{"compound": "LiAlCo4Se8", "space_group": "F-43m", "method": "SevenNet-l3i5 (machine-learned potential)", "formation energy per atom [eV per atom]": -0.44}